| formula | space group | system | method | remark | result |
|---|---|---|---|---|---|
| Ni(EtCp) adsorbed on Ni-terminated δ-Ni2Si(100) (axes b < a < c) | - | - | rev-vdW-DF2 | - | shortest bond from adsorbate Ni to surface Si 2.27 Å; shortest bond from adsorbate Ni to surface Ni 2.48 Å; shortest bond from adsorbate C to surface Ni 2.08 Å; longest Ni-C bond length within the adsorbate 2.20 Å; longest C-C bond length within the adsorbate 1.53 Å; Ni-H bond length within the adsorbate 1.72 Å |
| otherwise clean Si(001)-2×1, with its top layer of Ge | - | reaction In(CH3)2* → InCH3* + CH3* (decomposition of an adsorbed fragment; the group's CH3 moves to a surface Ge atom that is three or more bonds from its site, and its In atom bonds to a surface Ge atom that is two bonds from its site) at the two atoms of one dimer (Ge-In(CH3)2 and Ge-CH3), 2.36 nm² cell | r²SCAN+rVV10 | this method missed its lab check on barriers; a state with two lone dangling bonds may have a lower, spin-polarized form | activation barrier 0.11 eV |
| gas-phase dissociation GaMe2(dmp)⁺ → GaMe(dmp)⁺ + CH3 | - | dmp: 3-dimethylaminopropyl | ωB97M-V//ωB97X-D3(BJ) | not checked against measurements | dissociation energy at 0 K 0.70 eV |
| Ge2Si≡Si• center near the interface of HfO2/SiO2 with Si0.75Ge0.25(001) coherently strained to Si | - | 0.6 Å into the Si0.75Ge0.25 from interface 4, the lower (001) face of Si0.75Ge0.25 against SiO2, total charge 0, reaction: Si-H + NH3 → Si-NH2 + H2 | DFT-r2SCAN | one path at one site in one model; the bonds that change differ from those named; an end point may not be fully relaxed; the path dips below its end; not checked against measurements | reaction energy (final less initial state) 0.14 eV |
| bond scission in CH3CH2CH* yielding CH3CH2C* + H* on hexagonal MoSi2(10-11) terminated by Si atoms | - | - | optB88-vdW//rev-vdW-DF2 | not checked against measurements | reaction energy (each species adsorbed separately) 0.25 eV |
| O vacancy in low-density a-InGaZnO4 (density 5.24 g/cm³) | - | 7 sites averaged, 2 Ga and 1 Zn around the O site | DFT-HSE06 | a learned potential made the glass; not checked against measurements; the RPA puts such levels lower in energy | transition level below conduction band (+2/0, after any downhill hop at each charge) -0.02 eV |
| alpha-quartz SiO2 | #154 | silicon–oxygen divacancy, charge -1, spin 1/2, about C1 symmetry, nucleus: Si with 4 O at 1.59 to 1.65 Å, 1.59 Å from the atom with the most spin | r²SCAN on HSE06 geometries | the isotropic part lacks core polarization | isotropic ²⁹Si hyperfine coupling a 24.1 MHz; axial ²⁹Si hyperfine coupling b (A∥ = a + 2b) -1.78 MHz |
| reaction of OH⁻ with GeH(GeH3)2-H (a germanium cluster model) in water that breaks the Ge–H bond | - | 1 M etchant, 2 more waters treated explicitly, associative channel | PBE0-D3(BJ)/SMD//B3LYP-D4 | this method missed its lab check | Gibbs energy of the reactant complex relative to the separated reactants (25 °C) 28.8 kJ/mol; Gibbs energy of the first transition state relative to the separated reactants (Ge-O forms, 25 °C) 83.4 kJ/mol; Gibbs energy of the first intermediate relative to the separated reactants (adduct, 25 °C) 81.3 kJ/mol; Gibbs energy of the second intermediate relative to the separated reactants (with the bond broken and a new group on the center, 25 °C) 107.6 kJ/mol; Gibbs energy of the third transition state relative to the separated reactants (H transfer, 25 °C) 105.9 kJ/mol; Gibbs energy of the product complex relative to the separated reactants (25 °C) 22.2 kJ/mol |
| bare cubic TaN(100), distorted | - | reaction Mo(CO)6 → Mo(CO)5* + CO*, simulation cell cross-section 1.54 nm² | r²SCAN+rVV10 | a structure isn't fully relaxed; the ideal slab's distortion is peculiar to this cell; the saddle may be that of another motion | Mo-C distance at the transition state (a bond that the reaction breaks) 3.05 Å; lower bound on the transition state's imaginary frequency 82 cm-1; zero-point correction to the transition-state energy (relative to the separated reactants) -0.03 eV |
| amorphous In-Ga-Zn oxide (In:Ga:Zn = 3:1:2) | - | In atom (bonded to 6 O; 3.95 Å from the defect) at interstitial H (charge -1; as a hydroxyl; nearest metals In at 2.3 Å, In at 2.4 Å, In at 2.4 Å, In at 2.8 Å and In at 2.9 Å) | DFT-r2SCAN | not checked against measurements; a learned potential made the glass; it may ionize in a larger cell; metals trap two of the electrons, and in HSE06 such forms are almost never as stable as charge +1; without the cell's charged background, about 0.2 eV higher per unit of positive charge; with the core hole its sign may differ | initial-state In 1s binding-energy shift (relative to its element's mean in the defect-free film) -0.42 eV; initial-state In 1s binding-energy shift (relative to the same atom without the defect) 0.06 eV |
| gas-phase reaction AlCl2(NHMe) → AlHCl2 + HN=CH2 | - | - | r²SCAN-D4//PBE0-D3(BJ) | not checked against measurements | reaction enthalpy at 298 K 206.6 kJ/mol |
| In2O3 (amorphous) | - | O atom (neighbours In at 2.04 Å (which has 5 O), In at 2.07 Å (5 O), In at 2.16 Å (5 O); 2.89 Å from the defect) at an O vacancy (charge 0; the missing O was bonded to 4 In; nearest metals In at 1.6 Å, In at 2.1 Å, In at 2.1 Å and In at 2.7 Å), 1 eV broadening applied, energy calibrant: measured ZnO peak | r²SCAN with a full core hole | not checked against measurements; a learned potential made the glass; it may ionize in a larger cell | peak cross-section of the O K-edge absorption (1st of 3 peaks) 1.02 Mb; peak cross-section of the O K-edge absorption (2nd of 3 peaks) 0.67 Mb; peak cross-section of the O K-edge absorption (3rd of 3 peaks) 0.40 Mb |